Simulation summary

According to LAK, an O vacancy in a stack of monoclinic HfO2(010) between TiN(001) electrodes with 3.7 more O per nm² (4.3 Å from the electrode's outer plane at interface 2, in the monoclinic HfO2, at a site bonded to 4 Hf, 9.4×10¹³ per cm²) (remark: one site in one model; includes a wider rearrangement of the stack; not checked against measurements) has a defect formation energy, EF set by the metal electrode, μ from the total energy of the O₂ molecule of 5.64 eV, an E(O in the electrode on an inner N site, that N displaced towards or into the interface) − E(O at this site) of 6.91 eV, a ΔE_scav for O from this site into a N vacancy already present in the electrode (< 0 favourable) of 1.46 eV and an interface segregation energy of O from this site, nearer interface (negative if favourable) of 3.36 eV.
According to DFT-r2SCAN, wurtzite-structure ZnO with 16.7% of its cation sites occupied by Mg ((0001) film at +2% biaxial strain, one quasi-random Zn40Mg8O48 cell, single domain) (remark: not checked against measurements) has a piezoelectric coefficient e33 of 1.68 C m⁻², a piezoelectric coefficient e31 of -0.50 C m⁻², a piezoelectric coefficient e15 of -0.40 C m⁻² and an e31,f of -1.55 C m⁻².